Relaxed structures from a DFT study of interstitial H near the interface of Al2O3 on cation-terminated In0.5Ga0.5As(001)

They can include metastable forms and reference structures, such as a clean host or a free molecule. Learned potentials proposed many of the starting structures, and made any amorphous part.

A periodic cell (Al58As48Ga28H3In28O98, charge -1), relaxed in r2SCAN:
263
Lattice="11.849 0 0 0 11.7451 0 0.4268 0.5867 31.418" pbc="T T T"
In 0.476 0.122 0.044
In 6.544 5.627 0.008
Ga 9.113 3.14 0.092
O 7.88 10.594 0.119
Ga 2.673 3.316 0.238
In 11.449 6.606 0.267
In 6.146 0.07 0.447
Ga 2.926 9.18 0.849
Ga 8.985 9.28 0.834
As 4.397 4.751 1.512
As 7.662 1.82 1.653
As 10.27 4.719 1.659
As 7.546 7.473 1.739
As 1.69 1.672 1.822
As 1.563 7.479 1.825
As 10.559 10.787 1.872
As 4.438 10.641 2.003
In 0.062 3.225 3.122
In 5.937 3.278 3.076
Ga 9.035 0.372 3.219
Ga 3.12 6.093 3.187
Ga 8.896 6.084 3.242
In 6.015 8.971 3.28
In 0.092 9.125 3.311
Ga 3.018 0.356 3.393
As 1.702 4.646 4.631
As 7.649 10.551 4.622
As 4.473 1.808 4.716
As 10.32 1.847 4.712
As 7.531 4.641 4.693
As 4.348 7.602 4.729
As 10.309 7.582 4.672
As 1.695 10.556 4.791
In 6.048 0.254 6.135
In 0.105 6.134 6.12
Ga 8.97 9.084 6.133
In 11.897 0.318 6.169
Ga 3.05 3.228 6.16
Ga 8.932 3.236 6.185
In 5.984 6.146 6.178
Ga 3.038 9.089 6.229
As 7.599 1.739 7.645
As 1.678 1.768 7.627
As 4.388 4.682 7.647
As 10.331 4.694 7.616
As 1.659 7.608 7.644
As 7.591 7.642 7.615
As 4.43 10.565 7.636
As 10.313 10.555 7.617
Ga 3.042 0.288 9.086
Ga 8.963 0.27 9.109
In 6 3.219 9.114
In 11.913 3.218 9.111
Ga 3.023 6.144 9.106
Ga 8.968 6.17 9.073
In 6 9.091 9.126
In 11.898 9.085 9.101
As 1.654 10.569 10.538
As 10.329 1.732 10.58
As 4.392 1.753 10.564
As 1.636 4.718 10.576
As 7.61 4.716 10.552
As 4.41 7.579 10.566
As 10.32 7.601 10.575
As 7.598 10.56 10.585
Ga 3.015 3.241 11.998
Ga 8.974 3.248 12.024
Ga 3 9.052 11.962
Ga 8.942 9.053 12.037
In 6.028 0.33 12.05
In 11.924 0.264 12.076
In 11.89 6.148 12.111
In 6.028 6.155 12.091
As 4.382 10.512 13.358
As 1.64 1.831 13.48
As 7.606 1.849 13.502
As 4.404 4.647 13.487
As 1.654 7.654 13.525
As 10.296 10.503 13.492
As 10.306 4.659 13.585
As 7.639 7.6 13.581
Ga 3.056 0.278 14.748
Ga 8.981 0.328 14.889
Ga 3.033 6.12 14.913
In 6.008 9.178 14.905
In 11.803 9.004 15.043
In 5.978 3.242 15.07
In 11.919 3.233 15.112
Ga 8.917 6.049 15.138
As 1.565 10.73 16.203
As 4.505 1.454 16.32
As 4.462 7.603 16.312
As 7.479 10.8 16.316
As 10.315 1.645 16.499
As 1.773 4.711 16.485
As 10.376 7.454 16.64
As 7.468 4.689 16.663
Ga 2.866 9.059 17.361
Ga 8.805 9.151 17.496
Ga 3.063 2.874 17.614
In 0.359 0.508 18.004
Ga 8.789 2.927 17.99
In 6.114 6.632 18.093
O 1.537 7.961 18.126
In 6.087 0.412 18.322
In 0.416 6.191 18.258
O 7.477 8.163 18.34
O 1.591 2.125 18.548
O 7.853 1.534 18.919
O 4.322 3.211 18.951
H 9.653 3.755 18.984
O 2.837 9.975 19.06
O 8.772 10.165 19.135
O 3.533 5.926 19.46
O 4.29 0.66 19.596
Al 1.381 8.94 19.566
O 5.789 10.317 19.647
O 0.748 4.636 19.718
H 5.485 7.697 19.736
Al 7.204 9.236 19.741
Al 4.66 4.68 19.799
O 11.544 9.343 19.819
O 6.266 5.419 19.867
O 11.674 11.771 19.946
Al 1.157 2.963 20.038
Al 10.216 10.646 20.125
Al 4.063 10.74 20.119
O 11.803 6.965 20.441
Al 4.337 2.17 20.599
Al 8.037 1.487 20.743
O 11.483 2.509 20.795
O 6.275 2.177 20.895
Al 3.199 6.762 20.915
O 2.314 8.25 20.907
O 9.606 0.508 21.115
O 2.577 2.893 21.084
Al 0.501 5.521 21.21
Al 6.203 6.743 21.194
O 7.323 8.206 21.211
Al 11.052 8.353 21.326
O 4.722 3.935 21.416
O 9.674 9.571 21.44
O 8.59 3.113 21.471
Al 11.453 0.857 21.623
Al 6.714 3.742 21.846
O 3.225 10.569 21.768
Al 10.318 3.296 21.915
O 2.173 5.637 21.92
O 7.383 11.942 21.932
O 4.584 6.874 21.991
O 4.316 1.139 22.186
O 11.005 4.914 22.205
O 6.924 5.488 22.337
O 1.279 0.898 22.388
Al 3.094 4.062 22.42
Al 2.216 9.194 22.42
O 9.964 7.409 22.479
Al 8.559 8.565 22.504
O 0.405 9.053 22.503
Al 6.013 1.117 22.585
Al 9.016 11.507 22.799
Al 2.885 12.031 22.844
O 10.902 11.459 23.035
O 11.049 2.33 23.225
O 6.557 2.734 23.322
Al 10.33 6.026 23.467
O 1.64 3.75 23.602
O 2.925 8.086 23.622
O 4.176 4.742 23.701
Al 3.877 6.554 23.749
O 8.598 9.986 23.677
Al 1.085 2.059 23.77
Al 11.867 10.238 23.786
O 8.872 1.19 23.943
O 7.667 7.71 23.86
Al 7.287 6.013 24.001
O 1.869 10.35 24.035
O 8.987 5.194 24.218
O 6.199 0.502 24.375
O 2.826 1.279 24.357
O 11.8 6.357 24.43
Al 7.363 1.82 24.569
Al 1.23 5.108 24.724
O 5.327 6.817 24.716
Al 10.352 1.69 24.875
Al 2.456 8.984 25.071
Al 8.222 8.956 25.093
O 12.128 1.469 25.222
Al 5.079 4.654 25.224
O 6.838 4.804 25.231
O 11.086 9.569 25.216
O 2.671 5.944 25.258
O 6.394 9.569 25.392
O 9.536 7.59 25.562
Al 8.568 4.162 25.683
Al 11.45 7.774 25.685
O 10.27 3.369 25.767
Al 6.117 11.253 25.837
Al 3.73 1.469 25.869
Al 5.444 8.169 25.866
O 4.667 3.031 25.962
O 7.861 2.536 26.056
O 1.295 8.324 26.194
O 3.777 8.768 26.201
O 9.791 0.507 26.262
O 1.072 4.306 26.31
O 4.61 11.816 26.542
O 8.635 9.714 26.692
Al 10.334 10.513 26.673
Al 0.777 1.066 26.827
O 4.579 5.367 26.898
Al 2.661 5.118 27.004
O 11.191 6.569 27.043
Al 9.427 6.659 27.045
O 2.433 1.502 27.118
Al 11.448 3.677 27.076
O 6.608 7.489 27.074
O 12.139 11.189 27.05
O 8.767 5.049 27.241
O 6.981 12.062 27.204
Al 8.496 1.283 27.342
Al 2.641 8.105 27.576
Al 4.898 3.673 27.724
O 11.586 2.082 27.863
O 1.963 6.462 27.98
Al 7.669 8.843 28.024
Al 5.638 6.34 28.111
O 3.144 3.824 28.204
O 10.862 9.458 28.199
Al 5.445 12.12 28.342
Al 12.153 6.212 28.441
O 4.202 7.573 28.398
O 4.95 2.106 28.471
O 8.861 2.67 28.525
O 6.314 4.619 28.465
O 8.902 7.465 28.459
O 6.103 9.719 28.457
Al 0.396 10.429 28.606
Al 3.115 1.97 28.748
Al 8.059 4.223 28.702
O 11.775 4.504 28.682
O 1.994 9.536 28.675
O 9.253 12.055 28.811
O 3.743 11.914 29.143
Al 10.566 1.432 29.206
Al 10.028 8.481 29.448
Al 5.225 8.57 29.427
O 8.477 9.505 29.514
O 6.211 7.113 29.741
O 11.473 7.192 29.673
O 11.768 11.785 29.706
Al 3.053 10.482 29.751
Al 8.088 11.16 29.771
O 6.539 12.041 29.826
O 1.752 2.144 29.912
Al 0.659 3.543 30.009
O 8.354 4.749 30.424
O 10.913 2.683 30.565
O 4.203 9.385 30.581
H 4.148 3.259 30.694
O 1.503 4.659 31.064
O 10.477 8.809 31.178
O 2.155 10.786 31.234

A periodic cell (Al58As48Ga28H3In28O98, charge -1), relaxed in r2SCAN:
263
Lattice="11.849 0 0 0 11.7451 0 0.4268 0.5867 31.418" pbc="T T T"
In 6.55 5.606 0.032
In 0.455 0.115 0.059
Ga 9.114 3.125 0.109
O 7.883 10.598 0.125
Ga 2.665 3.3 0.235
In 11.454 6.597 0.281
In 6.145 0.07 0.449
Ga 8.984 9.278 0.838
Ga 2.917 9.185 0.878
As 4.393 4.737 1.51
As 7.66 1.813 1.663
As 10.271 4.71 1.665
As 7.549 7.466 1.737
As 1.687 1.664 1.822
As 1.563 7.472 1.837
As 10.555 10.781 1.881
As 4.443 10.642 2.012
In 0.065 3.218 3.119
In 5.935 3.273 3.077
Ga 9.037 0.368 3.223
Ga 3.127 6.084 3.184
Ga 8.897 6.081 3.239
In 6.017 8.961 3.274
In 0.091 9.121 3.315
Ga 3.018 0.356 3.391
As 1.71 4.636 4.619
As 7.658 10.535 4.607
As 4.473 1.804 4.71
As 10.327 1.842 4.71
As 7.535 4.638 4.685
As 4.353 7.594 4.725
As 10.309 7.576 4.666
As 1.7 10.554 4.785
In 6.055 0.241 6.1
In 0.114 6.127 6.093
Ga 8.973 9.078 6.126
In 11.907 0.316 6.166
Ga 3.055 3.225 6.151
Ga 8.939 3.237 6.173
In 5.994 6.142 6.172
Ga 3.043 9.087 6.217
As 7.599 1.727 7.603
As 1.692 1.766 7.621
As 4.397 4.677 7.632
As 10.344 4.699 7.595
As 1.659 7.601 7.614
As 7.599 7.639 7.611
As 10.317 10.55 7.601
As 4.452 10.56 7.608
Ga 3.082 0.288 9.056
Ga 8.958 0.272 9.072
In 6.006 3.192 9.078
In 11.922 3.225 9.091
Ga 3.03 6.149 9.072
Ga 8.99 6.173 9.059
In 6.002 9.087 9.117
In 11.896 9.066 9.075
As 10.317 1.737 10.529
As 1.659 4.724 10.544
As 7.636 4.678 10.494
As 4.408 7.57 10.543
As 1.704 10.535 10.462
As 4.423 1.742 10.562
As 10.324 7.605 10.581
As 7.611 10.559 10.56
In 11.965 0.25 11.923
Ga 3.003 9.043 11.949
Ga 8.986 3.246 12.004
Ga 3.042 3.257 11.97
In 6.046 6.105 11.999
Ga 8.943 9.075 12.041
In 6.066 0.312 12.053
In 11.93 6.155 12.086
As 1.601 1.833 13.348
As 4.353 10.536 13.336
As 10.391 10.553 13.411
As 7.629 1.854 13.51
As 4.435 4.666 13.462
As 10.335 4.67 13.544
As 7.57 7.579 13.518
As 1.648 7.674 13.541
Ga 2.995 0.344 14.673
Ga 9.162 0.442 14.842
Ga 3.075 6.153 14.891
In 5.835 9.067 14.885
In 11.942 3.192 15.033
Ga 8.937 6.087 15.044
H 8.597 9.514 14.989
In 5.914 3.18 15.069
In 11.77 9.026 15.069
As 7.845 10.422 15.959
As 1.599 10.711 16.184
As 4.481 1.349 16.262
As 1.883 4.594 16.358
As 10.478 1.63 16.534
As 7.63 4.574 16.528
As 4.4 7.577 16.467
As 10.367 7.402 16.677
Ga 2.761 9.066 17.515
Ga 3.138 2.788 17.614
Ga 8.804 9.047 17.706
In 6.382 6.46 17.803
In 0.538 6.023 18.045
In 0.53 0.417 18.102
Ga 9.109 3.026 18.05
O 1.446 7.891 18.187
In 6.197 0.349 18.399
O 7.301 8.193 18.43
O 1.611 2.175 18.572
H 9.978 4.113 18.762
O 4.363 3.297 18.938
O 8.23 1.767 19.008
O 2.545 10.009 19.145
O 8.666 10.155 19.242
O 3.446 6.025 19.523
O 4.178 0.644 19.669
O 0.745 4.731 19.735
Al 1.162 8.715 19.715
Al 4.624 4.806 19.785
O 6.117 5.809 19.805
Al 7.049 9.307 19.822
O 11.35 9.352 19.838
O 5.425 9.906 19.926
Al 1.168 3.038 20.048
O 11.665 11.786 20
Al 3.873 10.718 20.168
Al 10.152 10.713 20.177
Al 4.375 2.199 20.564
O 11.967 7.174 20.596
Al 8.119 1.549 20.758
O 11.498 2.568 20.813
O 6.325 2.184 20.871
Al 3.199 6.841 21.002
O 2.363 8.341 21.002
O 2.612 2.984 21.073
O 9.645 0.55 21.189
Al 0.543 5.631 21.227
O 7.265 8.195 21.232
O 4.803 4.011 21.376
Al 6.251 6.713 21.367
Al 10.976 8.452 21.427
O 8.613 3.173 21.544
O 9.597 9.703 21.574
Al 11.456 0.907 21.663
Al 10.346 3.363 21.943
Al 6.734 3.692 21.894
O 3.144 10.662 21.874
O 7.407 11.928 21.899
O 2.201 5.689 21.991
O 4.621 6.938 22.029
O 4.342 1.259 22.205
O 11.025 4.998 22.189
O 1.276 0.982 22.405
Al 3.118 4.096 22.431
O 6.977 5.438 22.365
O 9.896 7.45 22.495
O 0.361 9.148 22.543
Al 2.182 9.273 22.514
Al 6.037 1.087 22.567
Al 8.478 8.603 22.553
Al 2.906 0.429 22.815
Al 9.024 11.464 22.817
O 10.903 11.523 23.151
O 11.048 2.383 23.253
O 6.555 2.697 23.342
Al 10.332 6.066 23.477
O 1.641 3.782 23.614
O 4.193 4.764 23.703
O 2.901 8.109 23.68
Al 1.074 2.102 23.809
Al 3.834 6.57 23.799
O 8.529 9.985 23.76
O 8.854 1.176 23.947
O 7.61 7.684 23.876
Al 11.848 10.275 23.887
Al 7.362 5.967 24.031
O 9.025 5.175 24.235
O 1.801 10.331 24.168
O 6.196 0.457 24.362
O 2.818 1.325 24.37
O 11.789 6.388 24.451
Al 7.349 1.781 24.59
Al 1.214 5.122 24.742
O 5.266 6.788 24.798
Al 10.345 1.646 24.864
Al 2.417 8.975 25.149
O 12.121 1.468 25.244
O 6.851 4.797 25.249
Al 8.172 8.928 25.151
Al 5.075 4.715 25.253
O 2.661 5.935 25.285
O 11.033 9.544 25.269
O 6.351 9.533 25.437
O 9.482 7.558 25.588
Al 8.574 4.123 25.709
Al 11.42 7.771 25.736
O 10.253 3.33 25.788
Al 6.09 11.23 25.836
Al 3.723 1.489 25.882
Al 5.399 8.145 25.935
O 4.656 3.058 25.97
O 7.836 2.512 26.075
O 1.049 4.303 26.319
O 1.259 8.297 26.265
O 3.74 8.752 26.276
O 9.771 12.224 26.265
O 4.594 11.821 26.538
O 8.601 9.683 26.744
Al 10.293 10.494 26.718
Al 0.766 1.041 26.844
O 4.562 5.366 26.947
Al 2.644 5.1 27.031
O 2.419 1.491 27.127
Al 11.436 3.645 27.086
O 11.156 6.549 27.068
Al 9.393 6.63 27.079
O 6.584 7.465 27.123
O 12.116 11.169 27.078
O 6.963 12.033 27.204
Al 8.479 1.253 27.347
O 8.753 5.014 27.265
Al 2.613 8.081 27.64
Al 4.884 3.662 27.738
O 11.573 2.056 27.88
O 1.94 6.432 28.017
Al 7.644 8.81 28.072
O 3.126 3.802 28.22
Al 5.617 6.321 28.166
O 10.839 9.435 28.229
Al 5.433 12.104 28.346
O 4.936 2.089 28.471
O 8.847 2.632 28.548
O 6.301 4.597 28.497
Al 12.126 6.183 28.46
O 8.881 7.434 28.498
O 4.177 7.549 28.46
O 6.085 9.698 28.496
Al 12.221 10.411 28.635
Al 8.044 4.189 28.726
O 11.753 4.475 28.692
O 1.967 9.517 28.724
Al 3.103 1.95 28.758
O 9.244 12.013 28.802
O 3.732 11.895 29.147
Al 10.54 1.413 29.217
Al 10.014 8.454 29.477
Al 5.207 8.555 29.471
O 8.459 9.474 29.557
O 11.449 7.161 29.694
O 11.742 11.768 29.73
O 6.203 7.102 29.779
Al 3.039 10.474 29.779
Al 8.076 11.137 29.78
O 6.534 12.033 29.828
O 1.741 2.122 29.923
Al 0.647 3.519 30.016
O 8.349 4.725 30.441
O 10.902 2.662 30.579
O 4.189 9.384 30.614
H 4.143 3.247 30.692
O 1.493 4.641 31.065
O 10.487 8.804 31.195
O 2.15 10.792 31.262

A periodic cell (Al58As48Ga28H3In28O98, charge +1), relaxed in r2SCAN:
263
Lattice="11.849 0 0 0 11.7451 0 0.4268 0.5867 31.418" pbc="T T T"
In 6.511 5.663 0.014
In 0.485 0.117 0.08
Ga 9.087 3.157 0.103
O 7.903 10.62 0.158
Ga 2.683 3.322 0.258
In 11.432 6.62 0.286
In 6.144 0.068 0.493
Ga 2.913 9.155 0.849
Ga 8.989 9.288 0.878
As 4.412 4.734 1.526
As 7.677 1.813 1.673
As 10.277 4.707 1.664
As 1.718 1.66 1.836
As 1.57 7.452 1.835
As 7.555 7.465 1.756
As 10.585 10.773 1.904
As 4.436 10.6 2.01
In 0.073 3.203 3.124
In 5.956 3.263 3.095
Ga 9.055 0.357 3.239
Ga 3.133 6.065 3.199
Ga 8.908 6.06 3.252
In 6.021 8.946 3.3
In 0.118 9.1 3.335
Ga 3.036 0.322 3.408
As 1.732 4.6 4.636
As 7.68 10.511 4.629
As 4.506 1.766 4.723
As 10.355 1.813 4.73
As 7.566 4.605 4.714
As 10.339 7.541 4.683
As 4.378 7.553 4.749
As 1.731 10.514 4.819
In 6.082 0.208 6.139
In 0.141 6.085 6.119
Ga 9.002 9.038 6.138
In 11.929 0.276 6.184
Ga 3.082 3.175 6.163
Ga 8.968 3.192 6.202
In 6.022 6.103 6.196
Ga 3.076 9.032 6.248
As 1.728 1.707 7.645
As 10.388 4.636 7.63
As 7.646 7.586 7.637
As 4.489 10.497 7.648
As 10.352 10.494 7.628
As 7.648 1.67 7.658
As 4.435 4.615 7.654
As 1.704 7.533 7.659
Ga 3.091 0.203 9.081
Ga 9.008 0.196 9.122
In 6.035 3.134 9.11
In 11.969 3.159 9.122
Ga 3.081 6.066 9.112
Ga 9.035 6.108 9.077
In 6.069 9.037 9.146
In 11.938 9.011 9.094
As 7.675 4.624 10.528
As 1.712 10.47 10.534
As 4.46 1.635 10.573
As 10.4 1.643 10.586
As 1.724 4.62 10.605
As 4.467 7.514 10.571
As 10.391 7.523 10.606
As 7.675 10.48 10.641
Ga 3.074 3.084 12.003
Ga 9.029 3.155 11.985
In 6.106 6.072 12.033
Ga 3.061 8.974 11.97
In 0.17 6.101 12.108
Ga 9.038 8.972 12.082
In 11.985 11.895 12.064
In 6.072 11.967 12.094
As 4.515 4.515 13.424
As 4.378 10.442 13.421
As 1.732 1.639 13.517
As 7.693 1.751 13.509
As 10.416 4.561 13.506
As 7.664 7.52 13.586
As 1.749 7.606 13.591
As 10.436 10.382 13.569
Ga 3.163 5.988 14.805
In 5.96 9.051 14.911
Ga 9.053 11.944 14.87
In 11.917 3.014 15.003
In 6.046 3.135 15.043
Ga 9.074 5.992 14.982
Ga 3.03 11.829 14.951
In 0.239 9.095 15.222
As 7.459 10.691 16.25
As 1.863 4.506 16.275
As 4.585 1.402 16.365
As 4.719 7.202 16.367
As 10.434 1.434 16.518
As 7.812 4.464 16.518
As 10.41 7.436 16.561
As 1.988 10.421 16.671
Ga 8.826 9.147 17.47
Ga 3.105 2.82 17.592
In 0.337 5.846 17.848
In 6.797 6.411 17.872
In 0.545 0.379 18.018
Ga 9.015 2.779 17.979
Ga 3.313 7.783 18.168
In 6.236 0.382 18.266
O 1.471 7.681 18.261
O 1.608 2.152 18.554
O 7.619 8.187 18.588
H 5 9.286 18.815
O 7.886 1.583 18.946
O 4.279 3.397 18.94
O 8.903 10.38 18.915
H 9.811 3.671 18.978
O 4.104 9.261 19.198
O 3.507 6.292 19.467
O 4.377 0.646 19.615
O 0.688 4.721 19.67
Al 4.608 4.907 19.743
Al 0.794 8.325 19.712
O 6.119 5.842 19.803
O 11.272 9.341 19.851
O 6.199 10.502 19.857
Al 1.136 3.018 20.011
Al 7.643 9.404 19.959
O 11.702 11.798 19.988
Al 10.182 10.805 20.065
Al 4.424 10.768 20.309
Al 4.36 2.266 20.543
O 11.72 7.098 20.627
Al 7.997 1.564 20.755
O 11.476 2.585 20.819
O 2.187 8.402 20.812
O 6.252 2.31 20.902
O 9.564 0.562 21.094
O 2.572 2.967 21.052
Al 3.091 6.924 21.057
Al 0.409 5.556 21.194
O 9.223 9.572 21.22
O 4.691 4.132 21.345
O 7.105 8.235 21.285
Al 6.175 6.741 21.37
Al 10.783 8.466 21.42
O 8.56 3.176 21.514
Al 11.442 0.91 21.622
O 3.287 10.613 21.771
Al 6.73 3.769 21.926
O 2.099 5.686 21.864
Al 10.293 3.346 21.95
O 4.536 6.973 22.002
O 7.348 12.069 21.981
O 4.299 1.237 22.161
O 10.905 5.002 22.2
O 1.258 0.946 22.393
Al 3.061 4.128 22.396
O 6.904 5.506 22.406
Al 2.094 9.32 22.369
O 9.787 7.516 22.536
O 12.097 9.161 22.465
Al 8.33 8.613 22.578
Al 5.967 1.193 22.654
Al 8.948 11.609 22.838
Al 2.88 12.111 22.817
O 10.822 11.478 22.977
O 11.023 2.367 23.241
O 6.5 2.791 23.385
Al 10.238 6.111 23.505
O 2.797 8.106 23.519
O 1.599 3.809 23.578
O 4.137 4.788 23.697
O 8.551 10.042 23.673
Al 1.065 2.105 23.787
Al 3.798 6.602 23.845
Al 11.794 10.312 23.81
O 7.575 7.765 23.945
O 8.839 1.271 23.974
O 1.797 10.38 23.976
Al 7.19 6.073 24.11
O 8.914 5.265 24.265
O 6.16 0.548 24.404
O 2.81 1.307 24.355
O 11.741 6.419 24.413
Al 7.323 1.863 24.633
Al 1.17 5.163 24.722
O 5.301 6.89 24.7
Al 10.321 1.758 24.924
Al 2.394 9.005 25.011
Al 8.201 9.021 25.148
O 12.102 1.489 25.224
Al 5.032 4.589 25.225
O 2.612 6.021 25.225
O 11.026 9.633 25.227
O 6.774 4.815 25.273
O 6.378 9.626 25.409
O 9.505 7.639 25.573
Al 8.538 4.208 25.727
Al 11.405 7.832 25.707
O 10.255 3.434 25.78
Al 3.692 1.458 25.896
Al 5.424 8.227 25.883
Al 6.086 11.293 25.879
O 4.639 3.005 25.966
O 7.843 2.588 26.092
O 3.73 8.799 26.116
O 1.251 8.376 26.162
O 9.757 0.561 26.277
O 1.053 4.345 26.296
O 4.57 11.815 26.564
O 8.614 9.773 26.725
Al 10.303 10.573 26.72
Al 0.744 1.097 26.844
O 4.53 5.367 26.855
Al 2.631 5.143 27.02
O 11.165 6.602 27.045
O 6.61 7.51 27.046
O 2.4 1.517 27.134
Al 11.434 3.723 27.103
Al 9.399 6.7 27.067
O 12.101 11.222 27.061
O 6.953 12.117 27.22
O 8.732 5.098 27.267
Al 8.471 1.33 27.392
Al 2.616 8.152 27.538
Al 4.864 3.686 27.739
O 11.551 2.116 27.863
O 1.937 6.511 27.952
Al 5.621 6.361 28.077
Al 7.651 8.883 28.054
O 3.113 3.845 28.203
O 10.843 9.484 28.21
O 4.199 7.613 28.309
O 6.271 4.648 28.446
O 6.069 9.739 28.432
Al 5.433 12.139 28.391
O 4.922 2.123 28.483
O 8.8 2.713 28.546
Al 12.135 6.254 28.451
O 8.88 7.511 28.476
O 1.986 9.565 28.645
Al 12.235 10.448 28.615
Al 8.014 4.261 28.73
O 11.787 4.54 28.693
Al 3.091 1.982 28.775
O 9.259 12.092 28.828
Al 10.595 1.438 29.243
O 3.727 11.931 29.169
Al 5.196 8.582 29.401
Al 10.012 8.515 29.474
O 8.457 9.546 29.531
O 6.175 7.126 29.715
O 11.458 7.227 29.682
O 11.776 11.8 29.718
Al 3.035 10.49 29.758
Al 8.108 11.202 29.819
O 1.72 2.158 29.916
O 6.541 12.051 29.854
Al 0.651 3.571 30.041
O 8.318 4.78 30.442
O 10.9 2.712 30.567
O 4.174 9.372 30.561
H 4.126 3.26 30.68
O 1.513 4.674 31.088
O 10.467 8.831 31.194
O 2.134 10.764 31.239
